amorphous InGaZnO4 (cooled at 270 K/ps), O atom (bonded to 2 In and 1 Zn; 3.97 Å from the defect) at an O vacancy (charge +2; the missing O was bonded to 2 In and 1 Zn; nearest metals Zn at 2.0 Å, In at 2.0 Å, In at 2.6 Å, Ga at 3.1 Å and Ga at 3.2 Å) / LAK on r2SCAN geometries (remark: such values missed their lab check; a learned potential made the glass) / quadrupole coupling C_Q of ¹⁷O: 2.99 MHz